Computed values

crystal & symmetry & system & method & remark & result \\
\hline
Hf$_2$ZrNi(110) slab & P4/mmm & 11.2 Å thick & HSE12 & doubtful: it includes the strain energy of another functional's geometry & surface energy per unit area 1.7 J m-2 \\
Ag$_2$CdSiS$_2$Se$_2$ & P1 & - & HSE06 & - & computed band gap E$_g$ 1.7 eV \\
LaRhPdP$_2$(100) slab & P4/nmm & 8.4 Å thick & r2SCAN+SOC & - & computed band gap E$_g$ 0.0 eV \\
Na$_2$MnSnSe$_4$ & I$\bar{4}$ & neutral V$_{Na}$ (site 1 of 2), cell size N$_{atoms}$ = 32 & GGA-PBEsol & - & computed maximum bandgap in the neighbourhood of the Fermi energy 0.442 eV; computed E$_{gap}$ (HOMO-LUMO) 0.000 eV \\
Ti$_2$Pd$_2$Sn & R$\bar{3}$m & - & PBEsol+DMFT & - & largest persistent d-electron local moment in the paramagnet 0.509 Bohr magnetons; largest instantaneous d-shell moment m$_{inst}$ 1.706 Bohr magnetons; quasiparticle mass renormalization 1.468 \\
MgHg2Zn2Te5 & I-4m2 & - & PBEsol+D3 & - & electron effective mass m* 0.05 m_e \\
Zr2PdZn2 & P4/mbm & neutral Zr-on-Zn antisite, 30-atom cell, from the pure elements & WC & doubtful: it includes the strain energy of another functional's geometry & E$_{form}$ 1.0 eV \\
Co$_2$HfCSi & Cmcm & neutral Hf$_{Co}$, 30-atom simulation cell, with respect to the elemental phases & HSE06 & doubtful: it includes the strain energy of another functional's geometry & E$_{form}$ 1.1 eV \\
CaZn$_2$Al$_2$ & P4/nmm & Sn$_{Zn}$ (5-fold site), 25% Sn doping & SCAN & - & electronic DOS in a window of about ±0.4 eV centered on the Fermi energy 0.280 states/eV per atom \\
Ho$_2$CN$_2$O$_2$ & P$\bar{3}$m1 & - & SevenNet-l3i5 (machine-learned potential) & - & mean atomic volume 14 Å^3/atom \\
YCoGa(10$\bar{1}$0) slab & P$\bar{6}$2m & 17.9 Å thick & SOGGA & - & electronic DOS in a window of about ±0.2 eV centered on the Fermi energy 0.839 states/eV per atom \\
IrCuAl2 & Cmme & neutral Al-on-Ir antisite, 32-atom cell, from the pure elements & HSE06 & doubtful: it includes the strain energy of another functional's geometry & E$_{form}$ 5.2 eV \\
YSc$_2$O$_4$ & Cmcm & neutral V$_{O}$ (next to 4 Sc), cell size N$_{atoms}$ = 42 & r²SCAN & - & mean radial displacement of the defect's first coordination shell (positive outward) 0.007 angstrom; maximum atomic displacement in the host lattice 0.051 angstrom \\
Ga$_6$SbAs$_5$ & P31m & Si$_{Ga}$ (site 2 of 3), 1-in-18 replacement & GGA-PBEsol & - & computed E$_{gap}$ (HOMO-LUMO) 0.000 eV \\
YAgSnTe$_3$ & P2$_1$/m & - & GGA-PBEsol & without LO-TO splitting & top zone-centre optical mode 169 cm⁻¹ \\
CsCl-type CoSi & Pm-3m & Ta substituting for Co, 1 in 16 & r2SCAN+rVV10 & doubtful & substitution energy E$_{sub}$ 1.7 eV \\